Relaxed structures from a DFT study of the reaction O-Si(OEt)3* + H2O → O-Si(OH)(OEt)2* + EtOH (co-reactant's ligand exchange; following O-H* + Si(OEt)4 → O-Si(OEt)3* + EtOH; the grafted Si is bonded to one O of the surface) on hydroxylated α-Al2O3(0001), with 15.3 bridging OH per nm²

They can include metastable forms, forms that only their symmetry keeps from distorting, and reference structures, such as a clean host or a free molecule. Many lattices were held, and may come from another functional. Learned potentials proposed many of the starting structures, and made any amorphous part.

A slab (49 Al, 6 C, 35 H, 87 O and 1 Si atoms), relaxed in r2SCAN+rVV10 with the first 35 atoms held:
178
Lattice="12.5758 0 0 -6.2879 10.891 0 0 0 25" pbc="T T F"
Al 0.001 0 6
Al 8.085 1.556 6
Al 3.594 3.112 6
Al -0.897 4.668 6
Al 7.187 6.224 6
Al 2.696 7.78 6
Al -1.796 9.335 6
O 11.002 0.59 6.137
O 1.299 1.069 6.137
O 3.871 1.453 6.137
O 6.511 2.146 6.137
O 9.383 2.625 6.137
O -0.621 3.009 6.137
O 2.019 3.702 6.137
O 4.892 4.181 6.137
O 7.464 4.565 6.137
O -2.472 5.258 6.137
O 0.401 5.737 6.137
O 2.972 6.121 6.137
O 5.612 6.814 6.137
O -4.091 7.293 6.137
O -1.519 7.677 6.137
O 1.121 8.369 6.137
O 3.994 8.848 6.137
O 6.565 9.233 6.137
O -3.37 9.925 6.137
O -0.498 10.404 6.137
O 2.074 10.789 6.137
Al 5.391 1.038 7.002
Al 0.899 2.594 7.002
Al 8.984 4.149 7.002
Al 4.492 5.705 7.002
Al 0.001 7.261 7.002
Al -4.49 8.817 7.002
Al 3.594 10.373 7.002
Al 2.696 0.52 7.278
Al 10.779 2.076 7.279
Al 6.289 3.631 7.279
Al 1.797 5.186 7.278
Al -2.694 6.742 7.278
Al 5.39 8.298 7.279
Al 0.899 9.854 7.279
O 4.276 0.066 8.279
O 6.789 0.558 8.277
O 9.598 0.932 8.276
O -0.214 1.622 8.277
O 2.297 2.115 8.275
O 5.107 2.486 8.275
O 7.868 3.179 8.279
O 10.38 3.671 8.275
O 0.615 4.042 8.275
O 3.376 4.736 8.28
O 5.887 5.23 8.277
O 8.699 5.601 8.276
O -1.114 6.29 8.277
O 1.399 6.779 8.278
O 4.206 7.156 8.279
O 6.971 7.847 8.276
O -3.093 8.338 8.276
O -0.282 8.711 8.276
O 2.485 9.401 8.284
O 4.989 9.891 8.282
O -4.772 10.268 8.275
Al 0.003 0 9.147
Al 8.088 1.555 9.149
Al 3.594 3.112 9.148
Al -0.898 4.666 9.148
Al 7.185 6.226 9.145
Al -1.793 9.334 9.149
Al 2.695 7.775 9.152
Al 5.388 1.039 9.606
Al 0.895 2.595 9.606
Al 8.975 4.153 9.607
Al 4.49 5.705 9.611
Al 0 7.259 9.606
Al -4.491 8.819 9.604
Al 3.595 10.37 9.611
O 1.31 8.263 10.449
O 8.366 0.123 10.462
O 11.187 0.485 10.456
O 1.114 0.964 10.461
O 3.867 1.672 10.46
O 6.694 2.033 10.463
O 9.195 2.523 10.462
O -0.624 3.231 10.459
O 2.199 3.586 10.464
O 4.698 4.065 10.451
O 7.451 4.793 10.454
O -2.288 5.144 10.461
O 0.211 5.625 10.455
O 2.981 6.344 10.48
O 5.783 6.725 10.463
O 8.296 7.189 10.458
O -1.519 7.9 10.46
O 3.81 8.727 10.489
O 6.569 9.462 10.451
O -3.183 9.809 10.464
O -0.686 10.298 10.46
Al 2.697 0.511 11.382
Al 10.778 2.073 11.38
Al 6.283 3.628 11.397
Al 1.793 5.182 11.396
Al -2.693 6.739 11.38
Al 5.404 8.318 11.388
Al 0.897 9.854 11.374
Al -0.014 0.026 11.711
Al 8.06 1.583 11.715
Al 3.565 3.118 11.711
Al -0.92 4.685 11.713
Al 7.168 6.242 11.704
Al 2.668 7.79 11.721
Al -1.818 9.351 11.718
O 5.998 5.128 12.514
O 8.709 5.762 12.542
O 5.133 9.794 12.546
O 6.938 0.444 12.601
H 4.825 0.597 12.643
O 9.597 1.11 12.577
O -0.42 1.542 12.625
O 2.446 1.988 12.609
H 0.333 2.161 12.646
O 5.106 2.655 12.567
O 7.649 3.097 12.623
O -2.037 3.551 12.613
O 0.619 4.207 12.568
O 3.172 4.641 12.617
H 3.951 5.219 12.569
O -1.316 6.208 12.622
O 1.513 6.669 12.554
H -0.552 6.814 12.622
O 6.746 7.754 12.62
O -2.938 8.215 12.611
O -0.274 8.884 12.562
O 2.272 9.329 12.61
H 3.03 9.943 12.591
O -4.766 10.424 12.556
O -2.219 10.873 12.625
H 8.378 3.741 12.658
H 7.482 8.392 12.667
O 4.166 7.379 12.761
H 7.346 0.154 13.422
H 2.864 1.689 13.421
H -1.603 3.26 13.421
H -2.518 7.91 13.421
H 5.353 9.533 13.45
H 9.725 1.456 13.462
H 5.301 2.92 13.467
H 0.781 4.512 13.462
H 5.992 5.123 13.477
H 8.868 5.998 13.456
H 1.799 6.547 13.471
H -0.108 9.152 13.467
H -4.606 10.67 13.468
Si 4.293 7.325 14.36
H 11.435 0.479 14.84
H 3.127 9.887 14.828
O 5.3 6.153 14.914
O 2.787 7.003 14.949
H 7.801 7.086 15.056
O 4.827 8.715 15.062
H 2.055 4.449 15.175
H 7.826 5.306 15.181
H 0.641 5.512 15.422
C 3.934 9.731 15.552
C 7.58 6.234 15.707
C 11.004 0.113 15.777
C 1.573 5.147 15.867
C 6.115 6.251 16.084
H 10.346 0.889 16.182
C 2.504 6.305 16.157
H 3.483 9.377 16.489
H 5.526 10.837 16.493
H 3.432 5.937 16.612
H 8.204 6.296 16.603
H 5.874 7.168 16.632
H 5.872 5.393 16.723
H 1.322 4.615 16.789
H 2.04 7.01 16.858

A slab (49 Al, 6 C, 37 H, 88 O and 1 Si atoms), relaxed in r2SCAN+rVV10 with the first 35 atoms held:
181
Lattice="12.5758 0 0 -6.2879 10.891 0 0 0 25" pbc="T T F"
Al 0.001 0 6
Al 8.085 1.556 6
Al 3.594 3.112 6
Al -0.897 4.668 6
Al 7.187 6.224 6
Al 2.696 7.78 6
Al -1.796 9.335 6
O 11.002 0.59 6.137
O 1.299 1.069 6.137
O 3.871 1.453 6.137
O 6.511 2.146 6.137
O 9.383 2.625 6.137
O -0.621 3.009 6.137
O 2.019 3.702 6.137
O 4.892 4.181 6.137
O 7.464 4.565 6.137
O -2.472 5.258 6.137
O 0.401 5.737 6.137
O 2.972 6.121 6.137
O 5.612 6.814 6.137
O -4.091 7.293 6.137
O -1.519 7.677 6.137
O 1.121 8.369 6.137
O 3.994 8.848 6.137
O 6.565 9.233 6.137
O -3.37 9.925 6.137
O -0.498 10.404 6.137
O 2.074 10.788 6.137
Al 5.39 1.038 7.002
Al 0.899 2.594 7.002
Al 8.984 4.149 7.002
Al 4.492 5.705 7.002
Al 0.001 7.261 7.002
Al -4.49 8.817 7.002
Al 3.594 10.373 7.002
Al 2.696 0.519 7.279
Al 10.78 2.075 7.279
Al 6.289 3.63 7.279
Al 1.798 5.187 7.279
Al -2.694 6.742 7.278
Al 5.39 8.299 7.279
Al 0.898 9.855 7.278
O 4.276 0.066 8.278
O 6.789 0.559 8.276
O 9.599 0.932 8.278
O -0.214 1.624 8.278
O 2.298 2.115 8.276
O 5.108 2.487 8.276
O 7.87 3.178 8.279
O 10.381 3.671 8.274
O 0.618 4.046 8.279
O 3.376 4.736 8.283
O 5.887 5.227 8.274
O 8.7 5.6 8.275
O -1.11 6.288 8.279
O 1.399 6.783 8.276
O 4.204 7.152 8.282
O 6.97 7.847 8.276
O -3.095 8.339 8.274
O -0.281 8.71 8.277
O 2.478 9.404 8.275
O 4.993 9.895 8.276
O -4.774 10.268 8.278
Al 0.002 0.001 9.15
Al 3.598 3.109 9.149
Al -0.896 4.665 9.147
Al 7.184 6.222 9.14
Al 2.692 7.784 9.145
Al -1.795 9.333 9.149
Al 8.086 1.555 9.153
Al 5.392 1.036 9.607
Al 0.899 2.595 9.607
Al 8.981 4.148 9.606
Al 4.485 5.705 9.613
Al -0.001 7.263 9.607
Al -4.493 8.819 9.605
Al 3.593 10.378 9.606
O -1.531 7.895 10.447
O 3.808 8.743 10.447
O 8.363 0.121 10.462
O 11.191 0.482 10.463
O 1.116 0.965 10.463
O 3.874 1.674 10.46
O 6.699 2.031 10.464
O 9.2 2.52 10.463
O -0.622 3.237 10.453
O 2.209 3.583 10.466
O 4.71 4.071 10.458
O 7.46 4.787 10.453
O -2.284 5.145 10.458
O 0.227 5.645 10.477
O 2.952 6.339 10.484
O 5.799 6.709 10.455
O 8.294 7.185 10.457
O 1.313 8.253 10.463
O 6.568 9.457 10.463
O -3.186 9.812 10.463
O -0.686 10.294 10.458
Al 2.701 0.516 11.383
Al 10.783 2.079 11.385
Al 6.296 3.625 11.394
Al 1.804 5.164 11.407
Al -2.702 6.738 11.373
Al 5.393 8.305 11.382
Al 0.898 9.852 11.386
Al -0.015 0.027 11.718
Al 8.067 1.572 11.724
Al 3.585 3.124 11.714
Al -0.912 4.691 11.711
Al 7.167 6.23 11.696
Al 2.69 7.798 11.702
Al -1.815 9.352 11.718
O 0.626 4.233 12.55
H -0.612 6.895 12.547
O 4.241 7.344 12.528
O -0.27 8.876 12.52
O 6.934 0.44 12.594
H 4.838 0.582 12.644
O 9.611 1.106 12.57
O -0.414 1.552 12.619
O 2.461 1.998 12.614
H 0.337 2.173 12.626
O 5.12 2.652 12.566
O 7.661 3.092 12.623
O -2.032 3.565 12.61
O 3.19 4.653 12.607
O 6.029 5.116 12.573
H 3.939 5.277 12.608
O 8.705 5.764 12.551
O -1.317 6.227 12.605
O 6.784 7.758 12.63
O -2.954 8.222 12.593
H 7.547 8.369 12.648
O 2.279 9.317 12.615
O 5.141 9.788 12.587
H 3.028 9.939 12.637
O -4.765 10.438 12.567
O -2.218 10.872 12.624
H 8.403 3.72 12.658
O 1.631 6.706 12.761
H 7.258 0.134 13.444
H 2.885 1.689 13.421
H -1.624 3.283 13.435
H -2.599 7.939 13.44
H 9.76 1.394 13.472
H 5.318 2.907 13.469
H 0.757 4.484 13.478
H 6.308 4.962 13.482
H 8.849 5.976 13.474
H 4.224 7.566 13.465
H -0.029 8.828 13.454
H 5.46 9.522 13.453
H -4.606 10.707 13.473
H 6.357 7.068 14.247
Si 1.604 6.741 14.368
H 1.053 2.618 14.916
H 2.959 4.212 14.938
O 0.475 7.796 14.93
O 1.188 5.283 15.005
H 5.2 6.444 15.035
H -1.295 6.725 15.008
O 3.055 7.201 14.994
H -1.755 9.233 15.022
O 6.149 6.612 15.093
H 3.464 9.82 15.086
H 4.984 8.998 15.534
C 2.109 4.359 15.614
C -0.724 7.424 15.631
C 1.387 3.056 15.861
C -1.519 8.674 15.934
C 3.974 9.253 15.869
C 3.206 7.99 16.187
H 2.055 2.343 16.354
H -2.46 8.41 16.426
H 0.516 3.208 16.503
H 2.474 4.794 16.552
H -0.453 6.899 16.554
H 2.219 8.229 16.596
H -0.958 9.339 16.596
H 4.066 9.878 16.762
H 3.749 7.381 16.919

A slab (49 Al, 6 C, 37 H, 88 O and 1 Si atoms), relaxed in r2SCAN+rVV10 with the first 35 atoms held:
181
Lattice="12.5758 0 0 -6.2879 10.891 0 0 0 25" pbc="T T F"
Al 0.001 0 6
Al 8.085 1.556 6
Al 3.594 3.112 6
Al -0.897 4.668 6
Al 7.187 6.224 6
Al 2.696 7.78 6
Al -1.796 9.335 6
O 11.002 0.59 6.137
O 1.299 1.069 6.137
O 3.871 1.453 6.137
O 6.511 2.146 6.137
O 9.383 2.625 6.137
O -0.621 3.009 6.137
O 2.019 3.702 6.137
O 4.892 4.181 6.137
O 7.464 4.565 6.137
O -2.472 5.258 6.137
O 0.401 5.737 6.137
O 2.972 6.121 6.137
O 5.612 6.814 6.137
O -4.091 7.293 6.137
O -1.519 7.677 6.137
O 1.121 8.369 6.137
O 3.994 8.848 6.137
O 6.565 9.233 6.137
O -3.37 9.925 6.137
O -0.498 10.404 6.137
O 2.074 10.788 6.137
Al 5.39 1.038 7.002
Al 0.899 2.594 7.002
Al 8.984 4.149 7.002
Al 4.492 5.705 7.002
Al 0.001 7.261 7.002
Al -4.49 8.817 7.002
Al 3.594 10.373 7.002
Al 2.697 0.519 7.278
Al 10.779 2.074 7.278
Al 6.289 3.631 7.279
Al 1.798 5.188 7.279
Al -2.695 6.743 7.277
Al 5.39 8.299 7.281
Al 0.899 9.855 7.278
O 4.278 0.067 8.278
O 6.789 0.56 8.277
O 9.599 0.932 8.277
O -0.213 1.622 8.276
O 2.299 2.116 8.277
O 5.109 2.488 8.276
O 7.868 3.179 8.28
O 10.379 3.67 8.27
O 0.619 4.045 8.278
O 3.375 4.736 8.286
O 5.886 5.226 8.276
O 8.697 5.599 8.273
O -1.111 6.288 8.275
O 1.401 6.782 8.28
O 4.201 7.15 8.289
O 6.969 7.847 8.276
O -3.093 8.34 8.272
O -0.278 8.71 8.277
O 2.479 9.403 8.281
O 4.991 9.894 8.275
O -4.771 10.269 8.274
Al 0.003 0 9.145
Al 3.598 3.109 9.148
Al -0.899 4.663 9.139
Al 7.183 6.223 9.143
Al -1.792 9.334 9.149
Al 8.088 1.555 9.154
Al 2.691 7.784 9.159
Al 5.396 1.035 9.608
Al 0.898 2.595 9.606
Al 8.976 4.149 9.603
Al 4.48 5.704 9.618
Al 0.002 7.262 9.605
Al -4.488 8.823 9.601
Al 3.593 10.372 9.609
O -0.632 3.232 10.44
O -2.289 5.146 10.447
O 8.302 7.187 10.445
O -1.525 7.899 10.443
O 6.572 9.466 10.445
O 8.363 0.123 10.46
O 11.19 0.481 10.46
O 1.119 0.969 10.462
O 3.877 1.674 10.461
O 6.697 2.037 10.467
O 9.194 2.522 10.463
O 2.211 3.583 10.472
O 4.705 4.071 10.463
O 7.461 4.794 10.458
O 0.221 5.641 10.47
O 2.949 6.33 10.507
O 5.792 6.704 10.464
O 1.317 8.241 10.472
O 3.811 8.737 10.461
O -3.18 9.813 10.462
O -0.679 10.294 10.459
Al 2.705 0.512 11.382
Al 10.778 2.075 11.379
Al 6.292 3.642 11.389
Al 1.78 5.154 11.407
Al -2.695 6.744 11.364
Al 5.407 8.314 11.379
Al 0.908 9.847 11.384
Al -0.011 0.03 11.71
Al 8.06 1.578 11.726
Al 3.591 3.113 11.712
Al -0.932 4.687 11.694
Al 7.184 6.257 11.705
Al 2.693 7.774 11.735
Al -1.803 9.351 11.72
O 0.599 4.208 12.532
O -0.258 8.875 12.525
O 6.938 0.439 12.599
H 4.853 0.577 12.64
O 9.607 1.104 12.566
O -0.418 1.552 12.615
O 2.476 1.99 12.628
H 0.325 2.183 12.629
O 5.129 2.665 12.57
O 7.658 3.108 12.625
O -2.05 3.561 12.595
H 8.413 3.723 12.65
O 3.203 4.658 12.568
O 6.036 5.152 12.595
O 8.715 5.769 12.552
O -1.326 6.221 12.59
H -0.613 6.881 12.554
O 4.25 7.391 12.617
O 6.793 7.781 12.591
O -2.936 8.224 12.596
H 7.547 8.394 12.624
O 2.299 9.32 12.596
O 5.16 9.787 12.585
H 3.049 9.942 12.599
O -4.759 10.441 12.557
O -2.207 10.874 12.623
H 4.466 6.442 12.676
O 1.603 6.682 12.792
H 7.269 0.126 13.445
H 2.917 1.645 13.411
H -1.65 3.296 13.429
H -2.553 7.936 13.429
H 5.554 9.469 13.406
H 9.772 1.371 13.471
H 5.331 2.912 13.473
H 0.605 4.504 13.46
H 3.098 4.709 13.52
H 6.385 4.913 13.458
H 8.881 6.037 13.456
H 0.006 8.845 13.454
H -4.604 10.682 13.471
H 4.533 8.11 14.134
Si 1.527 6.649 14.405
H 11.395 0.151 14.817
H 3.064 9.589 14.811
O 0.562 5.395 14.882
O 0.821 8.051 14.894
H 0.153 2.757 15.061
O 4.666 8.296 15.104
O 2.903 6.327 15.198
H 3.631 7.001 15.238
C 3.865 9.407 15.535
H -0.817 9.958 15.649
H -1.186 3.65 15.816
C 4.699 10.655 15.755
C -0.136 3.361 15.927
C 0.738 4.589 16.052
H 10.367 0.55 16.203
H 1.794 4.318 16.158
C 0.36 8.25 16.231
H 0.813 10.355 16.23
H -0.49 7.582 16.423
C -0.048 9.698 16.383
H 5.527 10.45 16.44
H 3.396 9.107 16.481
H -0.047 2.737 16.821
H 0.458 5.178 16.935
H 1.159 7.992 16.939
H -0.45 9.881 17.383

A slab (49 Al, 6 C, 37 H, 88 O and 1 Si atoms), relaxed in r2SCAN+rVV10 with the first 35 atoms held:
181
Lattice="12.5758 0 0 -6.2879 10.891 0 0 0 25" pbc="T T F"
Al 0.001 0 6
Al 8.085 1.556 6
Al 3.594 3.112 6
Al -0.897 4.668 6
Al 7.187 6.224 6
Al 2.696 7.78 6
Al -1.796 9.335 6
O 11.002 0.59 6.137
O 1.299 1.069 6.137
O 3.871 1.453 6.137
O 6.511 2.146 6.137
O 9.383 2.625 6.137
O -0.621 3.009 6.137
O 2.019 3.702 6.137
O 4.892 4.181 6.137
O 7.464 4.565 6.137
O -2.472 5.258 6.137
O 0.401 5.737 6.137
O 2.972 6.121 6.137
O 5.612 6.814 6.137
O -4.091 7.293 6.137
O -1.519 7.677 6.137
O 1.121 8.369 6.137
O 3.994 8.848 6.137
O 6.565 9.233 6.137
O -3.37 9.925 6.137
O -0.498 10.404 6.137
O 2.074 10.788 6.137
Al 5.39 1.038 7.002
Al 0.899 2.594 7.002
Al 8.984 4.149 7.002
Al 4.492 5.705 7.002
Al 0.001 7.261 7.002
Al -4.49 8.817 7.002
Al 3.594 10.373 7.002
Al 2.696 0.519 7.277
Al 10.78 2.075 7.278
Al 6.289 3.631 7.278
Al 1.798 5.187 7.279
Al -2.694 6.742 7.278
Al 5.391 8.298 7.279
Al 0.899 9.855 7.277
O 4.277 0.066 8.277
O 6.789 0.559 8.276
O 9.599 0.932 8.277
O -0.214 1.623 8.278
O 2.297 2.114 8.274
O 5.107 2.487 8.274
O 7.871 3.179 8.277
O 10.381 3.671 8.274
O 0.617 4.046 8.279
O 3.376 4.736 8.282
O 5.889 5.226 8.273
O 8.701 5.6 8.277
O -1.11 6.289 8.28
O 1.399 6.784 8.279
O 4.204 7.152 8.284
O 6.971 7.847 8.277
O -3.093 8.339 8.275
O -0.279 8.71 8.278
O 2.477 9.403 8.277
O 4.991 9.895 8.276
O -4.773 10.268 8.277
Al 3.596 3.108 9.145
Al -0.897 4.665 9.147
Al 7.186 6.222 9.147
Al 2.693 7.785 9.149
Al -1.794 9.334 9.147
Al 0.002 -0.001 9.151
Al 8.087 1.557 9.153
Al 5.394 1.036 9.606
Al 0.896 2.592 9.606
Al 8.981 4.148 9.606
Al 4.485 5.706 9.611
Al 0.002 7.264 9.608
Al -4.493 8.819 9.605
Al 3.593 10.376 9.605
O 8.361 0.12 10.459
O 11.189 0.48 10.464
O 1.115 0.965 10.463
O 3.875 1.674 10.457
O 6.7 2.039 10.453
O 9.197 2.52 10.464
O -0.625 3.236 10.452
O 2.209 3.579 10.461
O 4.71 4.074 10.457
O 7.466 4.791 10.459
O -2.284 5.146 10.46
O 0.226 5.644 10.478
O 2.944 6.335 10.48
O 5.802 6.701 10.454
O 8.298 7.188 10.457
O -1.525 7.897 10.453
O 1.312 8.254 10.479
O 3.807 8.739 10.451
O 6.567 9.46 10.46
O -3.184 9.812 10.464
O -0.685 10.292 10.455
Al 2.701 0.515 11.381
Al 10.778 2.077 11.39
Al 6.297 3.63 11.379
Al 1.801 5.156 11.397
Al -2.702 6.74 11.37
Al 5.399 8.3 11.385
Al 0.9 9.865 11.389
Al 12.557 0.024 11.719
Al 8.059 1.572 11.727
Al 3.586 3.124 11.707
Al -0.915 4.688 11.711
Al 7.162 6.247 11.715
Al 2.693 7.781 11.71
Al -1.81 9.354 11.713
O 0.625 4.224 12.54
O 4.248 7.322 12.502
O -0.259 8.871 12.537
O 6.918 0.447 12.568
H 4.848 0.582 12.63
O 9.607 1.106 12.56
O -0.415 1.552 12.619
O 2.465 1.998 12.61
H 0.334 2.175 12.615
O 5.122 2.659 12.562
O 7.661 3.1 12.622
O -2.038 3.567 12.608
H 8.422 3.707 12.646
O 3.185 4.651 12.601
O 6.044 5.111 12.605
H 3.931 5.278 12.613
O 8.707 5.772 12.561
O -1.314 6.226 12.607
H -0.606 6.892 12.553
O 6.776 7.772 12.62
O -2.94 8.224 12.598
H 7.53 8.387 12.638
O 2.323 9.33 12.61
O 5.134 9.788 12.592
H 3.097 9.927 12.557
O -4.764 10.442 12.566
O -2.21 10.874 12.623
O 1.625 6.701 12.778
H 2.891 1.692 13.416
H -1.648 3.271 13.436
H 6.454 4.818 13.424
H -2.565 7.939 13.435
H 5.468 9.479 13.439
H 7.124 0.261 13.499
H 9.74 1.305 13.488
H 5.296 2.919 13.467
H 0.759 4.454 13.472
H 8.86 6.049 13.465
H 4.314 7.404 13.458
H -0.059 8.949 13.474
H -4.612 10.716 13.471
H 2.029 9.885 14.219
Si 1.631 6.674 14.385
H 1.035 2.555 14.847
H 2.973 4.135 14.883
H -1.267 6.695 14.944
O 3.094 7.133 14.948
O 1.21 5.211 15.009
O 0.53 7.72 15.03
O 1.687 10.378 15.004
H -1.679 9.198 15.073
H 1.166 9.698 15.449
H 4.144 9.527 15.53
C 2.133 4.262 15.574
C -0.715 7.339 15.639
H 5.372 8.233 15.62
C 1.409 2.954 15.794
C -1.49 8.595 15.968
C 4.5 8.674 16.113
H 2.091 2.219 16.233
C 3.401 7.643 16.246
H -2.454 8.34 16.416
H 0.564 3.084 16.475
H 2.51 4.663 16.523
H -0.507 6.756 16.543
H 2.505 8.088 16.695
H -0.942 9.217 16.681
H 3.724 6.809 16.881
H 4.806 9.035 17.099

A slab (49 Al, 6 C, 37 H, 88 O and 1 Si atoms), relaxed in r2SCAN+rVV10 with the first 35 atoms held:
181
Lattice="12.5758 0 0 -6.2879 10.891 0 0 0 25" pbc="T T F"
Al 0.001 0 6
Al 8.085 1.556 6
Al 3.594 3.112 6
Al -0.897 4.668 6
Al 7.187 6.224 6
Al 2.696 7.78 6
Al -1.796 9.335 6
O 11.002 0.59 6.137
O 1.299 1.069 6.137
O 3.871 1.453 6.137
O 6.511 2.146 6.137
O 9.383 2.625 6.137
O -0.621 3.009 6.137
O 2.019 3.702 6.137
O 4.892 4.181 6.137
O 7.464 4.565 6.137
O -2.472 5.258 6.137
O 0.401 5.737 6.137
O 2.972 6.121 6.137
O 5.612 6.814 6.137
O -4.091 7.293 6.137
O -1.519 7.677 6.137
O 1.121 8.369 6.137
O 3.994 8.848 6.137
O 6.565 9.233 6.137
O -3.37 9.925 6.137
O -0.498 10.404 6.137
O 2.074 10.788 6.137
Al 5.39 1.038 7.002
Al 0.899 2.594 7.002
Al 8.984 4.149 7.002
Al 4.492 5.705 7.002
Al 0.001 7.261 7.002
Al -4.49 8.817 7.002
Al 3.594 10.373 7.002
Al 2.696 0.519 7.278
Al 10.779 2.075 7.279
Al 6.289 3.631 7.279
Al 1.798 5.188 7.279
Al -2.694 6.742 7.279
Al 5.391 8.299 7.28
Al 0.899 9.855 7.278
O 4.277 0.066 8.278
O 6.789 0.559 8.276
O 9.599 0.932 8.278
O -0.214 1.623 8.278
O 2.297 2.114 8.275
O 5.107 2.487 8.274
O 7.871 3.179 8.278
O 10.381 3.671 8.274
O 0.618 4.046 8.279
O 3.376 4.736 8.283
O 5.888 5.226 8.274
O 8.701 5.6 8.276
O -1.11 6.288 8.28
O 1.399 6.784 8.28
O 4.203 7.152 8.284
O 6.97 7.847 8.277
O -3.093 8.338 8.274
O -0.279 8.71 8.279
O 2.477 9.403 8.278
O 4.991 9.894 8.276
O -4.773 10.268 8.277
Al 3.597 3.107 9.146
Al -0.897 4.665 9.148
Al 7.186 6.221 9.147
Al 2.692 7.785 9.149
Al -1.794 9.333 9.148
Al 0.002 -0.001 9.15
Al 8.087 1.557 9.154
Al 5.394 1.035 9.606
Al 0.895 2.592 9.605
Al 8.981 4.148 9.606
Al 4.485 5.706 9.611
Al 0.002 7.265 9.61
Al -4.492 8.819 9.605
Al 3.592 10.376 9.605
O 8.36 0.119 10.46
O 11.189 0.48 10.464
O 1.115 0.965 10.463
O 3.875 1.674 10.458
O 6.699 2.039 10.454
O 9.196 2.52 10.464
O -0.626 3.236 10.452
O 2.209 3.578 10.462
O 4.708 4.074 10.459
O 7.465 4.791 10.459
O -2.285 5.146 10.46
O 0.225 5.644 10.479
O 2.943 6.335 10.481
O 5.802 6.701 10.453
O 8.297 7.187 10.456
O -1.525 7.897 10.452
O 1.312 8.254 10.482
O 3.807 8.74 10.451
O 6.567 9.46 10.459
O -3.184 9.812 10.462
O -0.684 10.291 10.458
Al 2.701 0.514 11.38
Al 10.778 2.077 11.39
Al 6.296 3.63 11.379
Al 1.8 5.154 11.394
Al -2.701 6.74 11.372
Al 5.401 8.301 11.383
Al 0.898 9.864 11.394
Al 12.558 0.025 11.719
Al 8.059 1.573 11.726
Al 3.586 3.123 11.709
Al -0.917 4.689 11.712
Al 7.162 6.247 11.714
Al 2.694 7.782 11.711
Al -1.812 9.352 11.714
O 0.625 4.225 12.538
O 4.251 7.323 12.497
O -0.262 8.872 12.542
O 6.919 0.448 12.572
H 4.848 0.58 12.628
O 9.607 1.104 12.558
O -0.415 1.552 12.62
O 2.467 1.997 12.615
H 0.333 2.176 12.615
O 5.122 2.66 12.562
O 7.661 3.1 12.622
O -2.04 3.565 12.606
H 8.421 3.708 12.646
O 3.183 4.652 12.602
O 6.042 5.113 12.606
H 3.933 5.274 12.61
O 8.704 5.771 12.562
O -1.321 6.219 12.612
H -0.613 6.884 12.586
O 6.776 7.772 12.62
O -2.943 8.223 12.592
H 7.534 8.384 12.637
O 2.327 9.331 12.612
O 5.136 9.788 12.592
H 3.101 9.928 12.55
O -4.764 10.442 12.565
O -2.211 10.873 12.621
O 1.628 6.709 12.786
H 2.906 1.677 13.41
H -1.657 3.273 13.437
H 6.453 4.82 13.425
H -2.568 7.942 13.431
H 5.475 9.474 13.434
H 7.139 0.265 13.499
H 9.739 1.293 13.489
H 5.304 2.917 13.466
H 0.757 4.45 13.471
H 8.856 6.052 13.464
H 4.328 7.379 13.454
H -0.088 8.932 13.486
H -4.612 10.719 13.469
H 2.06 9.891 14.205
Si 1.661 6.649 14.387
H 1.004 2.536 14.861
H 2.96 4.088 14.883
O 1.215 5.191 15.006
O 3.149 7.036 14.951
O 0.566 7.71 15.019
O 1.76 10.4 15
H -1.887 6.686 15.061
H -1.991 8.443 15.366
H 4.244 9.429 15.477
H 1.234 9.742 15.467
C 2.124 4.231 15.576
H 5.447 8.114 15.596
C 1.379 2.938 15.806
C -1.707 7.477 15.796
C 4.583 8.582 16.079
C -0.244 7.479 16.177
C 3.463 7.577 16.233
H 2.048 2.198 16.255
H 0.533 3.088 16.482
H 2.511 4.633 16.521
H 0.033 6.526 16.638
H -2.333 7.301 16.675
H 2.578 8.058 16.669
H 3.764 6.755 16.896
H -0.033 8.279 16.899
H 4.895 8.959 17.057
